HSE06 with spin–orbit coupling run on Cd0.5625Mg0.4375S/ZnSe heterostructure, strained to ZnSe (001) finished: conduction band lineup (ZnSe measured from Cd0.5625Mg0.4375S) = 0.316 eV, valence band lineup (Cd0.5625Mg0.4375S measured from ZnSe) = -0.964 eV, calculated energy gap of Cd0.5625Mg0.4375S = 2.972 eV, calculated energy gap of ZnSe = 2.323 eV
r²SCAN+rVV10 with HSE06 band edges run on Sc2O2S(0001) (P63/mmc) covered by TiC(100) (Fm-3m) (remark: this method failed a lab check: a barrier's change between two metals on one substrate) finished: n-type Schottky barrier height = 2.05 eV, p-type Schottky barrier height = 1.19 eV